DFT results

[HSE06 hybrid DFT] tetragonal Sr2BiAlO6 (#87): calculated minimum direct energy gap = 2.30 eV, calculated band gap in the presence of spin-orbit coupling = 2.34 eV, calculated smallest direct gap including spin–orbit coupling (SOC) = 2.34 eV